DFT results

Within HSEsol, the lanthanum oxide LaO$_2$ [Fm$\bar{3}$m] is found to have a DOS near E$_F$ (about ±0.2 eV) of 1.545 states/eV per atom and an avg. Fermi velocity v$_F$ of 2.112 10⁵ m/s. LaH2Br [R-3m] was studied in r2SCAN+D3(BJ), where its density equals 4.950 g/cm³, its average nearest-neighbor distance ⟨d$_{NN}$⟩ equals 2.530 Å, its a equals 4.028 Å, its lattice parameter c equals 31.64 Å and its mean Br-site bond distance (CN = 7) equals 3.121 Å. Within SevenNet-0 (machine-learned potential), C$_7$Nb$_3$Si$_4$ [R3m] is found to have a compression modulus of 204 GPa. the titanium niobium vanadium nitride TiNbV$_2$N$_4$ [P4/mmm] (+2% biaxial strain in the (110) plane) was studied in DFT (r2SCAN), where its DOS near E$_F$ (about ±0.2 eV) equals 0.713 states/eV per atom, its E$_{strained}$ − E$_{unstrained}$ equals 14.46 meV per atom and its mean in-plane stress σ$_∥$ (positive = tensile) equals 12.40 GPa. the hafnium niobium vanadium nitride Hf$_2$NbVN$_4$ [Cm] was studied in hybrid DFT (HSE06), where its calculated band gap E$_g$ equals 0.00 eV. intermetallic Pt$_2$Al [I4/mmm] was studied in DFT (PBEsol), where its DOS near E$_F$ (about ±0.2 eV) equals 0.352 states/eV per atom, its avg. Fermi velocity v$_F$ equals 8.759 10⁵ m/s, its shear modulus (VRH average) equals 71.06 GPa, its Hill-averaged Young's modulus equals 193.2 GPa, its polycrystalline Poisson's ratio ν (Hill average) equals 0.360 and its v$_L$ (polycrystal) equals 4.495 km s⁻¹. intermetallic LiNbIrGa [F$\bar{4}$3m] was studied in PET-OMAD-S (machine-learned potential), where its volume per atom equals 14.2 Å^3/atom. Ag$_2$As$_2$S$_7$ [C2/m] was studied in DFT (r2SCAN), where its mean As-site bond distance (CN = 4) equals 2.194 Å. C$_2$SeTiZr$_4$ [P$\bar{6}$m2] was studied in hybrid DFT (HSE06), where its E$_f$ equals -0.91 eV atom⁻¹. Within r2SCAN+rVV10, Sc4PtNi2In [R-3m] is found to have a volume per atom of 17.7 Å^3/atom. Within DFT (PBEsol), intermetallic PtPdZnGa [P4mm] is found to have an elastic stiffness c13 of 160.8 GPa, an elastic stiffness c33 of 214.7 GPa, an elastic stiffness c44 of 64.50 GPa, a polycrystalline Poisson's ratio ν (Hill average) of 0.366, a v$_L$ (polycrystal) of 4.450 km s⁻¹ and an aggregate shear-wave velocity V$_S$ of 2.046 km s⁻¹. the lanthanum copper oxide LaCu$_3$O$_4$ [Pm$\bar{3}$n] (at 8 GPa) was studied in mBEEF, where its DOS near E$_F$ (about ±0.4 eV) equals 0.393 states/eV per atom.